First-principles data

TaNb (space group P2$_{1}$/m, #11) was studied in TPSS, where its formation energy equals 0.00 eV per atom.

Within LDA, HfWCu$_{4}$ (space group F-43m, #216) (on the lattice of HfWZn4) is found to have a magnetic moment of 0.00 μB per atom.

Ta$_{4}$W$_{3}$ (space group P6/mmm, #191) was studied in r²SCAN, where its phonon-limited resistivity at 300 K equals 34.7 μΩ cm.

B1 InP (+0.5% biaxial strain in the (110) plane) was studied in HSE06, where its density of states within about 0.2 eV of the Fermi level equals 0.445 states/eV per atom, its mean Fermi velocity equals 7.673 10⁵ m/s, its energy relative to the unstrained cell equals 0.367 meV/atom and its mean in-plane stress, positive in tension equals 0.678 GPa.

Within r²SCAN, Ga$_{4}$SeS$_{3}$Te$_{2}$ (space group Cm, #8) (remark: doubtful) is found to have a hole mass (harmonic mean over directions) of 0.631 m_e.

Within HSE06+D3, Hf$_{2}$ZrSSe$_{5}$ (space group Cm, #8) (+2% biaxial strain in the (001) plane) is found to have a volume of 26.0 Å³ per atom.

LiNbO3-type ZnTiO$_{3}$ (space group R3c, #161) was studied in r²SCAN, where its formation energy equals -2.63 eV per atom. Experimentally, ZnTiO3 (R-3) has a formation enthalpy of -309.1 kcal/mol (298 K).

Within GGA-PBEsol, TiTa$_{2}$C$_{2}$ (space group Immm, #71) is found to have a volume of 12.5 Å³ per atom.